Simulation summary

orthorhombic HfSnGe2O8 in Cmmm was studied in LDA, where its conduction-band effective mass equals 0.30 m0.

tetragonal CrNi2Pd in P4/mmm was studied in PBEsol, where its near-Fermi-level density of states (DOS, window half-width ≈ 0.4 eV) equals 1.237 states/eV per atom, its spin polarization near the Fermi level equals 64.39 %, its highest Γ-point phonon frequency of the simulation cell equals 291.4 cm⁻¹ and its maximum atom-resolved spin moment equals 2.330 μB.

Within HISS+SOC, RbO2Cl in Cmcm is found to have a theoretical band gap of 5.2 eV.

rhombohedral Mg2Cd2ZnTe5 in R3m (+3.38% shear strain between [0001] and [1-100]) was studied in PBEsol (remark: without LO-TO splitting), where its top zone-centre optical mode equals 276 cm⁻¹.

Within MS-B86bl, LiKSTe4 in I-4 is found to have a conduction-band effective mass of 0.76 m0.

rhombohedral Ba2OsBiO6 in R-3 (+1.5% uniaxial strain along [1-100], other dimensions held) was studied in SOGGA (remark: not the ground state), where its magnetic moment per atom equals 0.3 μB/atom.

monoclinic sulfur trioxide in P21/c (+2.25% biaxial strain in the (001) plane) was studied in r²SCAN+rVV10, where its E_strained − E_unstrained equals 1.990 meV/atom and its average in-plane stress (tensile positive) equals 1.036 GPa.

Within EAM (force field), rhombohedral Pt2Co3 in R-3m is found to have a single-crystal elastic constant C44 of 56.85 GPa, a Voigt-Reuss-Hill Poisson ratio ν_VRH of 0.365, a longitudinal sound velocity vl (polycrystalline) of 4.420 km/s, a speed of sound (shear waves, polycrystal) of 2.037 km/s and an elastic Debye temperature θD of 293.6 K.

tetragonal Pt3Ni2Ag in P4/mmm was studied in PBEsol, where its ρ equals 16.25 g/cm³, its ⟨dNN⟩ equals 2.606 angstrom, its length of lattice vector a equals 2.720 angstrom, its lattice constant c equals 11.20 angstrom and its mean Ag-site bond distance (CN = 12) equals 2.818 angstrom.

tetragonal Ba2Ta2Se2OF2 in I4/mmm was studied in MACE-MPA-0 (machine-learned potential), where its compression modulus equals 84 GPa.

orthorhombic HgZn4Se3Te2 in Imm2 was studied in HSE06, where its theoretical direct band gap equals 1.304 eV.

Within PET-MAD-S 1.6 (machine-learned potential), monoclinic RbAuClF2 in C2/m (remark: doubtful: it relaxed to a cell whose proportions differ from the given one's by over 8%) is found to have a compression modulus of 15 GPa.

Sc2Si2S7 in C2/m was studied in r2SCAN, where its lowest q = 0 optical phonon frequency ν_opt (minus sign if imaginary) equals -158.8 cm⁻¹, its direction-averaged optical dielectric constant equals 6.510 and its direction-averaged n(0) equals 2.551.

hexagonal ScPdSi in P-6m2 was studied in LDA (VWN), where its near-Fermi-level density of states (DOS, window half-width ≈ 0.4 eV) equals 0.437 states/eV per atom.

monoclinic WMoS4 in Cm was studied in PET-OMat-S+D3(BJ) (machine-learned potential), where its highest Γ-point phonon frequency of the simulation cell equals 442.9 cm⁻¹.

Within HSE06+D3(BJ), In2Ga2TeSe5 in Cm is found to have an average volume per atom of 25 Å^3/atom.